DFT results

With r2SCAN+rVV10, we obtain for an α-In2Se3-type monolayer of In2S3 at the transition state of uniform reversal with its dipole like the polar form's (the polar form is taken with its fourfold metal below and sixfold above, in an applied vertical field D/ε0, positive upward, atoms held fixed) (remark: not checked against measurements) an energy relative to its polar form at 2 V/nm of 19.42 meV per 5-atom cell.
Calculations on gaseous tBuF (name: tert-butyl fluoride) with ωB97M-V without VV10//ωB97X-D3(BJ) yield a dipole moment of 1.99 D and a mean static electronic polarizability of 7.98 Å³.
Calculations on an O atom (in C6H17HfN2O; bonded to H and Hf; accepting an H bond from O) of the adsorbed product of the step O-Hf(NEtMe)3* + H2O → O-Hf(NEtMe)2(OH)* + HNEtMe (earlier: Hf(NEtMe)4 binds at O-H and loses NEtMe as HNEtMe) on hydroxylated α-Al2O3(0001), with 15.3 bridging OH per nm² (coverage 0.73 per nm²) with PBEsol ΔSCF on r2SCAN+rVV10 geometries (remark: not checked against measurements; the product may have lower forms) yield a core-level O 1s binding-energy shift (relative to O bonded to 2 H in gaseous H2O) of -4.71 eV.
With optB88-vdW//rev-vdW-DF2, we obtain for CHCHCHCHCHC adsorbed on the silicon-terminated (021) face of the C49 polymorph of TiSi$_{2}$ (a axis shortest, b axis longest) (remark: the same calculation in rev-vdW-DF2 missed its lab check) a formation energy (against CH4(g) and H2(g)) of 6.28 eV.
Calculations on fluorinated monoclinic ZrO$_{2}$($\bar{1}$11) (restructured, F-bearing) after a surface uptake of 1.5 HF nm⁻² (1.33 nm² cell) with r2SCAN+rVV10 yield a number of broken back bonds in the cell of 0.0.
Calculations on the gas-phase dissociative ionization e⁻ + AlH2(NEtMe) → AlH(NEtMe) + H⁺ + 2 e⁻ with PBE0-D3(BJ)//ωB97X-D3(BJ) (remark: not checked against measurements) yield a thermochemical threshold energy at 0 K of 17.06 eV.
Calculations on [Ta(C$_{2}$H$_{3}$O$_{2}$)$_{2}$(OH)$_{3}$] dissolved in water (distorted pentagonal bipyramidal, singlet, ligand bound by 4 carboxyl O; ligand, in any protonation state: acetate) with ωB97M-V/SMD//B3LYP-D4 with no outer waters yield an intrinsic atomic orbital charge on Ta of 2.00 e, a mean intrinsic atomic orbital charge per acetate ligand of -0.44 e, a mean intrinsic atomic orbital charge per hydroxide ligand of -0.37 e and an intrinsic atomic orbital charge on the most positive H of 0.419 e.
With HSE06 on r2SCAN geometries, we obtain for an O atom (bonded to 2 In and 1 Ga; 3.67 Å from the defect) at an O vacancy holding one H (charge -1; as H on metal; the missing O was bonded to 1 In, 1 Ga and 2 Zn; nearest metals Ga at 2.0 Å, In at 2.1 Å, Zn at 2.3 Å, Zn at 2.4 Å and In at 3.6 Å) in amorphous-phase InGaZnO$_{4}$ (remark: such values missed their lab check; a learned potential made the glass; it may ionize in a larger cell; metals trap two of the electrons, and in HSE06 such forms are almost never as stable as charge +1) a quadrupole coupling C_Q of ¹⁷O of 5.63 MHz.